Crystal; Space group; Case; Method; Ionization energy [eV]
DyAgTe2; P-421m; (100) surface, 3.5 Å film; LDA; 5.13